Computed values

[r2SCAN] Au8SnSb6 (P-1): number of electrons in occupied 5s states per Sb atom = 1.8, centre of gravity of the occupied Sb 5s states with respect to the Fermi energy = -9.48 eV, number of electrons in occupied 5p states per Sb atom = 3.4, centre of gravity of the occupied Sb 5p states with respect to the Fermi energy = -3.44 eV
[r2SCAN] tetragonal Al₄ScV₂ (I4/mmm): number of electrons in occupied 3d states per Sc atom = 1.9, centre of gravity of the occupied Sc 3d states with respect to the Fermi energy = -1.68 eV, number of electrons in occupied 3d states per V atom = 4.0, centre of gravity of the occupied V 3d states with respect to the Fermi energy = -1.48 eV, number of electrons in occupied 3p states per Al atom = 2.4, centre of gravity of the occupied Al 3p states with respect to the Fermi energy = -3.08 eV